According to RPBE, Ta in bcc Mo (lattice diffusion) (remark: the same calculation in r2SCAN missed its lab check) has an energy barrier for migration of the pair formed by Ta on a Mo site and a Mo vacancy of 1.26 eV.